Computed values

| Compound | Symmetry | Case | Theory | Remark | Result | experiment |
|---|---|---|---|---|---|---|
| CsRbBr$_{6}$ | R-3m, no. 166 | - | r2SCAN meta-GGA | - | density 3.94 g cm⁻³; ΔE vs. competing phases 26 meV/atom; cohesive energy per atom 2.23 eV/atom | - |
| β-MgAgSb | - | - | r2SCAN meta-GGA | - | density 6.34 g cm⁻³; ΔE vs. competing phases 46 meV/atom; cohesive energy per atom 2.62 eV/atom; density of states at the Fermi level 0.10 per eV per atom | - |
| CsPdTlP2 | Cmcm | - | r²SCAN+rVV10 | - | lowest optical phonon frequency at Γ 26 cm^-1; maximum zone-center phonon frequency with LO-TO splitting 501 cm^-1 | - |
| CaV2O6 | C2/m | - | r²SCAN, of the electrons alone | - | linear birefringence 0.241; index of refraction 1.983 | - |
| LiHg2In | P4/mmm | - | r²SCAN+rVV10 | - | net spin moment 0.00 μB per atom | - |
| NaCl-type TbTe | - | - | r2SCAN meta-GGA | 4f levels left out | calculated electronic band gap 0.00 eV | - |
| Li$_{15}$Cu$_{8}$Si$_{6}$ | P-3, no. 147 | wavelength: 633, thickness: 10 | r2SCAN meta-GGA | - | lowest of the three principal plasma energies 2.06 eV; second-highest principal plasma energy divided by the highest 1; reflectivity at 633 nm 56 %; LSPR quality factor −ε′/ε″ (λ = 633 nm) 0.23; L* colour parameter 78; a* (redness/greenness) -6 | - |
| SrZn$_{2}$Ge$_{2}$O$_{7}$ | C2/c, no. 15 | - | r2SCAN meta-GGA | - | mean atomic volume 13.5 A^3/atom | - |
| Rb$_{6}$CdO$_{4}$ | P6$_{3}$mc, no. 186 | - | r2SCAN meta-GGA | - | density 4.63 g cm⁻³; ΔE vs. competing phases -36 meV/atom; cohesive energy per atom 2.72 eV/atom | - |
| Mn$_{2}$Os$_{7}$C | P-6m2, no. 187 | - | time-dependent r²SCAN | - | TDDFT principal electron energy-loss peak position 30.7 eV | - |
| KCd$_{4}$P$_{3}$ | R-3m, no. 166 | - | r²SCAN+rVV10 | - | formation energy per atom -0.29 eV/atom | - |
| WO3 | P4/nmm | - | r2SCAN meta-GGA | - | density 6.91 g cm⁻³; ΔE vs. competing phases 9 meV/atom; cohesive energy per atom 6.41 eV/atom | WO3 (P21/c): density 7.16 g/cm³ (specific gravity), cohesive energy 2439.8 kJ/mol (atomisation enthalpy at 298 K) |
| Li$_{2}$MgBi | Fm-3m, no. 225 | - | r2SCAN meta-GGA | - | density 4.93 g cm⁻³; ΔE vs. competing phases 165 meV/atom; cohesive energy per atom 2.14 eV/atom; density of states at the Fermi level 0.32 per eV per atom | - |
| YZrSb | I4/mmm, no. 139 | - | PET-OMat, Reuss's bound at 300 K (on a structure that the potential relaxed and DFT didn't) | - | MLFF Reuss bound on the bulk modulus at T = 300 K 77 GPa | - |
| Li$_{2}$RhSn | F-43m, no. 216 | - | DFT (PBEsol) | - | net spin moment 0.00 μB per atom | - |
| LuNiGe2 | Cmcm | - | r²SCAN, from the optical spectrum | - | Drude plasma frequency 4.74 eV | - |